Computed values

Task: estimate the r2SCAN+U result for LiAlCr3VO8 (R3m).
Answer: calculated density 4.41 g/cm³ and energy relative to competing phases 8 meV per atom

Task: estimate the DFT-r2SCAN result for Ca8Ni3Au5 (Cmm2, no. 35).
Answer: calculated density 6.41 g/cm³, energy relative to competing phases 64 meV per atom, E_coh 3.52 eV atom⁻¹ and electronic DOS g(EF) 0.39 per eV per atom

Task: estimate the DFT-r2SCAN result for LiSr2(SO4)2(OH) (P3_1, no. 144).
Answer: calculated density 3.39 g/cm³ and E_coh 4.81 eV atom⁻¹

Task: estimate the DFT-r2SCAN result for YSc2AlO6 (Cmc21).
Answer: calculated density 4.32 g/cm³, energy relative to competing phases 85 meV per atom and E_coh 6.95 eV atom⁻¹

Task: estimate the DFT-PBEsol result for Ti3C (P-6m2).
Answer: calculated density 4.65 g/cm³, energy relative to competing phases 46 meV per atom and electronic DOS g(EF) 0.71 per eV per atom

Task: estimate the r2SCAN+rVV10 result for TeO2 (I41/a).
Answer: calculated density 6.02 g/cm³, energy relative to competing phases 43 meV per atom and E_coh 3.81 eV atom⁻¹
Measurements on TeO2 (P41212) find a cohesive energy of 3.57 eV per atom (heats of formation). Measurements on TeO2 (phase not stated) find a density of 5.91 g/cm³ (one of two forms listed, form not named).

Task: estimate the r2SCAN+U result for Ni8Al2O11 (P-3m1).
Answer: calculated density 5.78 g/cm³

Q: What does DFT-r2SCAN give for Zr3Sn (Cmcm) (no spin)?
A: The calculated density is 7.16 g/cm³, the E_coh is 5.45 eV atom⁻¹ and the electronic DOS g(EF) is 0.884 per eV per atom.

Q: What does DFT-r2SCAN give for Ba2YPd3 (P-4m2, no. 115)?
A: The calculated density is 6.61 g/cm³, the energy relative to competing phases is 88 meV per atom, the E_coh is 4.03 eV atom⁻¹ and the electronic DOS g(EF) is 0.50 per eV per atom.

Q: What does DFT-PBEsol give for Y2MgNi2 (P4/mbm, no. 127)?
A: The calculated density is 5.43 g/cm³, the energy relative to competing phases is 0 meV per atom and the electronic DOS g(EF) is 0.77 per eV per atom.

Q: What does DFT-r2SCAN give for BiIn2O3F3 (P2_1/c, no. 14)?
A: The calculated density is 7.47 g/cm³, the energy relative to competing phases is 33 meV per atom and the E_coh is 4.19 eV atom⁻¹.

Q: What does DFT-r2SCAN give for Be2GeSiN4 (I-4, no. 82)?
A: The calculated density is 4.15 g/cm³, the energy relative to competing phases is 7 meV per atom and the E_coh is 5.49 eV atom⁻¹.

Task: estimate the DFT-r2SCAN result for Ba2La2FeCrTi2O12 (Pm).
Answer: calculated density 6.38 g/cm³, energy relative to competing phases 36 meV per atom and E_coh 6.34 eV atom⁻¹

Task: estimate the r2SCAN+rVV10 result for nickel selenite (NiSeO3) (Pnma, no. 62).
Answer: calculated density 5.74 g/cm³ and E_coh 4.27 eV atom⁻¹

Q: What does DFT-r2SCAN give for CeNi4Si (Cmmm)?
A: The calculated density is 8.25 g/cm³, the energy relative to competing phases is -25 meV per atom, the E_coh is 5.10 eV atom⁻¹ and the electronic DOS g(EF) is 0.79 per eV per atom.

Task: estimate the DFT-r2SCAN result for BaCu2O(AsO4) (P2_12_12_1, no. 19).
Answer: calculated density 5.42 g/cm³, energy relative to competing phases 80 meV per atom and E_coh 4.56 eV atom⁻¹

Task: estimate the DFT-r2SCAN result for NbBe2C2 (P-3m1, no. 164).
Answer: calculated density 5.20 g/cm³, energy relative to competing phases 67 meV per atom, E_coh 6.21 eV atom⁻¹ and electronic DOS g(EF) 0.21 per eV per atom

Q: What does DFT-r2SCAN give for PtZr8P4Se8 (R-3m)?
A: The calculated density is 6.20 g/cm³, the energy relative to competing phases is 83 meV per atom, the E_coh is 5.50 eV atom⁻¹ and the electronic DOS g(EF) is 0.38 per eV per atom.

Task: estimate the DFT-r2SCAN result for perovskite lanthanum indate.
Answer: calculated density 7.12 g/cm³, energy relative to competing phases -31 meV per atom and E_coh 5.77 eV atom⁻¹

Task: estimate the DFT-r2SCAN result for Zn3In36CrN40 (Pm, no. 6).
Answer: calculated density 6.69 g/cm³ and E_coh 3.65 eV atom⁻¹

Task: estimate the DFT-r2SCAN result for PaPdGa5 (P4/mmm, no. 123).
Answer: calculated density 8.82 g/cm³, energy relative to competing phases -32 meV per atom, E_coh 4.00 eV atom⁻¹ and electronic DOS g(EF) 0.34 per eV per atom

Q: What does r2SCAN+U+rVV10 give for CsCu3O2 (R-3m, no. 166)?
A: The calculated density is 5.37 g/cm³.

Q: What does r2SCAN+rVV10 give for Sr6P3N (R-3, no. 148)?
A: The calculated density is 3.36 g/cm³, the energy relative to competing phases is 54 meV per atom and the E_coh is 3.83 eV atom⁻¹.

Q: What does DFT-r2SCAN give for Ir3Si5 (P2_1/c, no. 14)?
A: The calculated density is 10.07 g/cm³, the energy relative to competing phases is -48 meV per atom and the E_coh is 6.25 eV atom⁻¹.
When Ir3Si5 (P21/c) is measured, the density is 10.17 g/cm³ (monoclinic).

Q: What does HSEsol give for K5LiPb3I12 (P2/m, no. 10)?
A: The calculated density is 4.14 g/cm³ and the energy relative to competing phases is 16 meV per atom.

Task: estimate the r2SCAN+rVV10 result for SnGeO2F4 (P-1, no. 2).
Answer: calculated density 5.41 g/cm³, energy relative to competing phases 38 meV per atom and E_coh 4.40 eV atom⁻¹

Task: estimate the DFT-r2SCAN result for Cu2Mo4O13 (P-1, no. 2).
Answer: calculated density 4.39 g/cm³, energy relative to competing phases 34 meV per atom and E_coh 5.34 eV atom⁻¹

Task: estimate the r2SCAN+U result for Sr7GdMn8Se8O48 (P1, no. 1).
Answer: calculated density 4.83 g/cm³ and energy relative to competing phases 91 meV per atom

Q: What does DFT-PBEsol give for Ti4V20W11Ag5 (P4/mmm, no. 123)?
A: The calculated density is 10.84 g/cm³, the energy relative to competing phases is 28 meV per atom and the electronic DOS g(EF) is 1.10 per eV per atom.

Q: What does DFT-r2SCAN give for MnFe3Al4 (Im-3m, no. 229) (non-spin-polarized)?
A: The calculated density is 5.90 g/cm³, the E_coh is 3.95 eV atom⁻¹ and the electronic DOS g(EF) is 1.34 per eV per atom.

Q: What does r2SCAN+rVV10 give for InTe (C2/m)?
A: The calculated density is 5.67 g/cm³, the energy relative to competing phases is 6 meV per atom and the E_coh is 3.01 eV atom⁻¹.
Experiment gives InTe (I4/mcm) a density of 6.29 g/cm³ (298 K).

Task: estimate the DFT-r2SCAN result for Sr3CaPt2 (C2/m, no. 12).
Answer: calculated density 5.54 g/cm³, energy relative to competing phases 22 meV per atom, E_coh 3.86 eV atom⁻¹ and electronic DOS g(EF) 0.33 per eV per atom